Task: estimate the SevenNet-0 (machine-learned potential) result for wurtzite CuCl (space group P63mc).
Answer: B$_0$ 60 GPa
Experimentally, CuCl (sphalerite, F-43m) has a bulk modulus of 39.3 GPa.

Task: estimate the DFT-LDA result for GaN (space group P6$_3$/mmc, hexagonal).
Answer: direction-averaged hole mass m$_h$ (harmonic mean) 1.548 m_e
As measured, GaN (P63mc) has a hole mass of 0.6 m_e (density-of-states).

Q: What does DFT (PBEsol) give for zinc-blende GeC (space group F$\bar{4}$3m, cubic)?
A: The a is 4.564 Å, the density is 5.914 g/cc, the average nearest-neighbour interatomic distance is 1.976 Å, the distance from germanium to the closest atom in its first coordination shell is 1.976 Å and the distance from Ge to its farthest first-shell neighbor is 1.976 Å.

Task: estimate the DFT (PBEsol) result for CsRbSiBrI$_5$ (space group Imm2, orthorhombic) (+0.8% biaxial strain in the (001) plane).
Answer: energy relative to the unstrained structure 0.184 meV/atom and half-trace of the in-plane stress tensor (compression negative) 0.115 GPa

Q: What does MACE-MPA-0 (machine-learned potential) give for Ir$_2$Cu$_3$Al$_3$ (space group P$\bar{6}$m2, hexagonal)?
A: The isotropic shear modulus μ (Hill approximation) is 42.57 GPa, the VRH Young's modulus is 117.0 GPa, the elastic constant C$_{11}$ is 238.3 GPa, the elastic constant C$_{12}$ is 165.3 GPa, the elastic constant C$_{13}$ is 77.23 GPa and the elastic constant C$_{33}$ is 278.4 GPa.

Task: estimate the DFT-LDA result for Hf$_2$CN (space group R$\bar{3}$m, rhombohedral) (+2% uniaxial strain along [0001]).
Answer: mean transverse strain ε$_{trans}$ -0.455 %

Q: What does r2SCAN meta-GGA give for MgZnSi2O6 (space group Cm) (on the lattice of MgZnGe2O6)?
A: The CBM effective mass is 0.35 m_e.

Task: estimate the r2SCAN meta-GGA result for BiSi$_3$ (space group Im$\bar{3}$m, cubic) (+1% biaxial strain in the (001) plane).
Answer: V/N 21 A^3/atom

Q: What does PBE+D3(BJ) give for In$_2$AlB$_3$N$_6$ (space group P$\bar{6}$, hexagonal)?
A: The CBM effective mass is 0.70 m_e.

Task: estimate the HSE06@PBE result for ordered Na$_{0.5}$Li$_{0.5}$AlO$_2$ (space group Pc, monoclinic) (+1% biaxial strain in the (100) plane).
Answer: theoretical energy gap 5.6 eV

Task: estimate the LDA (VWN) result for VSn$_2$S$_6$ (space group P$\bar{3}$m1, trigonal) (+3% uniaxial strain along [0001]).
Answer: DOS within ~0.2 eV of E$_F$ 0.286 states/eV per atom, spin polarization near the Fermi level 89.61 % and maximum atom-resolved spin moment 1.050 μ_B

Q: What does DFT (PBE) give for ordered SrHf$_{0.5}$Zr$_{0.5}$O$_3$ (space group Fm$\bar{3}$m, cubic)?
A: The formation energy from the elements is -3.3 eV/atom.